| formula | system | functional | remark | energy of the crystal that it was cut from relative to the bulk monoclinic (P21/c) phase [meV per cation] |
|---|---|---|---|---|
| Pbcn ZrO₂ (111) slab in vacuum (5 cation layers) | orientation given for a 5.0 × 5.6 × 5.2 Å bulk cell, uncapped film at its equilibrium in-plane lattice constants, areas referred to the as-cut film | r2SCAN on r2SCAN+rVV10 geometries | not checked against measurements | 125.9 |
| unsupported (112) nanosheet comprising 8 cationic layers of t-HfO₂ (P42/nmc) | indexing cell 3.6 Å × 3.6 Å × 5.2 Å, H₂O uptake of 4 per 36 Å² per side | PBEsol on r2SCAN+rVV10 geometries | not checked against measurements | 134.8 |
| unsupported (110) nanosheet comprising 4 cationic layers of t-Hf₀.₅Zr₀.₅O₂ (P42/nmc) | indexed on a 3.6 × 3.6 × 5.2 Å cell, Hf and Zr in alternate planes, in-plane lattice relaxed, with areas as cut, bare, held to its symmetry | HSE06 on r2SCAN+rVV10 geometries | not checked against measurements | 124.8 |